Calculated properties

r²SCAN gives B11 TiAu (space group P4/nmm) an E_f of -0.47 eV/atom.
r²SCAN gives Y3Ge2Sb (space group Pmmn) a magnetic moment of 0.00 μB per atom.
r²SCAN+rVV10 predicts that MgCO3 (space group Pnma) has a magnetic moment of 0.00 μB per atom.
r²SCAN predicts that Ga4ZnCuNbTi (space group P4/mmm) has an incompressibility of 133 GPa.